First-principles data

When fluorine incorporated on the oxygen sublattice (next to 2 Y) in orthorhombic BaY2O4 (barium yttrium oxide) (space group Cmcm, #63) (1 out of 16) is calculated with PBEsol, the substitution energy is 0.08 eV.
When germanium incorporated on the phosphorus sublattice in trigonal Al4N3P (space group P3m1, #156) (1 out of 4) is calculated with LDA (remark: doubtful: it includes the strain energy of another functional's geometry), the substitution energy is 1.34 eV.
We ran PET-OMat-S (machine-learned potential) on hafnium incorporated on the yttrium sublattice (site 1 of 3) in triclinic I10NiY6 (space group P-1, #2) (1 out of 12) and found that its substitution energy is 1.85 eV.
We ran PBEsol on gallium incorporated on the zinc sublattice (next to 6 Ag and 4 Zn) in monoclinic Ag7SrZn5 (space group C2, #5) (1 out of 10) and found that its substitution energy is -0.10 eV.
We ran r2SCAN on Zr substituting for Ta in Ti3TaRu2 (space group P4/mmm) (1 in 4) and found that its substitution energy is 0.15 eV.
We ran rMS-RPBEl on cadmium incorporated on the gallium sublattice in hexagonal C2GaSiTi4 (space group P-6m2, #187) (1 out of 4) (remark: doubtful: it includes the strain energy of another functional's geometry) and found that its substitution energy is 1.14 eV.
When silicon incorporated on the gallium sublattice in rhombohedral AuGa2La (space group R-3m, #166) (1 out of 16) is calculated with r2SCAN, the substitution energy is 0.11 eV.
We ran PBEsol on Zn substituting for Si (next to 3 Co, 4 Hf, 1 Nb and 1 Si) in HfNbCoSi2 (space group C2/m) (1 in 12) and found that its substitution energy is 2.03 eV.
When cadmium incorporated on the indium sublattice (6-fold site) in orthorhombic MgIn2O4 (magnesium indium oxide) (space group Imma, #74) (1 out of 8) is calculated with r2SCAN+rVV10 (remark: doubtful: it includes the strain energy of another functional's geometry), the substitution energy is 3.33 eV.
We ran PBEsol on Al substituting for Si (next to 3 Ge, 3 Mo, 2 Si and 2 Ta) in TaMo3Ge4Si4 (space group Pm) (1 in 8) and found that its substitution energy is 0.80 eV.
We ran MACE-MPA-0 (machine-learned potential) on bismuth incorporated on the lead sublattice in hexagonal PbS (lead sulfide) (space group P63/mmc, #194) (1 out of 18) and found that its substitution energy is 0.36 eV.
We ran r2SCAN on Pb substituting for Si (4-fold site) in La2Au4GaSi3 (space group P-4m2) (1 in 12) and found that its substitution energy is 0.52 eV.